Computed values

- LiCrBr4 in P2/m, sheet, 3L: LDA+U ionization potential 6.68 eV
- RaGaAs in P3m1, (11-20) surface, 8.7-Å-thick slab: r²SCAN ionization potential 3.09 eV
- ordered RbCl0.8I0.2 in C2/m, (100) surface, 6.8-Å-thick slab: LAK ionization potential 5.32 eV
- Cd2Hg2SSe3 in P3m1, (11-20) surface, 6.4-Å-thick slab: r²SCAN ionization potential 5.98 eV
- CsPbAs in R3m, (010) surface, 10.9 Å film: DFT-LDA ionization potential 3.28 eV
- strontium peroxide in Cmcm, (100) surface, 5.2-Å-thick slab: EV93 ionization potential 3.42 eV
- Cs2GeF2Cl4 in I4/mmm, (100) surface, 10.5-Å-thick slab: HSEsol+SOC ionization potential 7.59 eV
- VTeI in P21/m, sheet, 1 layer: HSEsol ionization potential 5.66 eV
- SbSeCl, Br atom occupying a Cl lattice site (Br(Cl)) in a sheet, 1 in every 12 substituted: r2SCAN+D3(BJ) (remark: doubtful) ionization potential 5.97 eV
- Eu2PBr in R-3m, (11-20) surface, 6.3 Å film: HSE ionization potential 3.07 eV
- HfSnGe2O8 in Imm2, (100) surface, 9.8 Å film: r2SCAN+D3(BJ) ionization potential 7.38 eV
- In2SeS in Pmn21, sheet, 3 layers: DFT-LDA ionization potential 5.88 eV
- cerium bromide in P6_3/m, (10-10) surface, 13.8-Å-thick slab: GGA-PBEsol ionization potential 4.99 eV
- GaAlNAs in P2221, (110) surface, 3.6 Å film: DFT-LDA ionization potential 5.60 eV
- hafnium silicate in I4_1/amd, (110) surface, 4.6-Å-thick slab: GGA-PBEsol ionization potential 7.86 eV
- Ca3InN3 in P6_3/m, (0001) surface, 10.0-Å-thick slab: DFT-LDA ionization potential 4.42 eV